Computed values

monoclinic HfO2 (space group P21/c), S on O's site next to Ta on Hf's site, charge 0, spin 1/2, on the O site with 3 Hf at a mean 2.08 Å, about C1 symmetry, nucleus: O with 1 Ta at 2.11 Å and 3 Hf at 2.14 to 2.25 Å, 2.11 Å from the atom with the most spin by HSE06 => smallest-magnitude principal value of the ¹⁷O hyperfine tensor 4.91 MHz, principal component of A(¹⁷O) with the second-largest magnitude 6.40 MHz, ¹⁷O A-tensor eigenvalue of largest magnitude -14.3 MHz, core spin-polarisation contribution to A_iso(¹⁷O) 3.75 MHz
sapphire (Al2O3), La(Al)–Hf(Al), charge +2, spin 1/2, about C1 symmetry, nucleus: O with 3 Al at 1.87 to 1.94 Å, 1 O at 2.08 Å and 1 La at 2.21 Å, 2.08 Å from the atom with the most spin by HSE06 => smallest-magnitude principal value of the ¹⁷O hyperfine tensor -13.6 MHz, principal component of A(¹⁷O) with the second-largest magnitude -14.1 MHz, ¹⁷O A-tensor eigenvalue of largest magnitude -203 MHz, core spin-polarisation contribution to A_iso(¹⁷O) 52.7 MHz